First-principles data

r2SCAN+D3(BJ) gives InBiSb2S3Te3 (Cm) (Cm order with 100% unlike pairs) a hole effective mass mh* harmonically averaged over directions of 0.326 m₀, a median optical excitation energy of 2.435 eV and a ΔE relative to the Pm configuration of -6.287 meV per atom. PBEsol+U predicts that tetragonal BaSrZr₂O₆ (P4/mmm) (remark: doubtful) has a hole effective mass mh* harmonically averaged over directions of 1.201 m₀.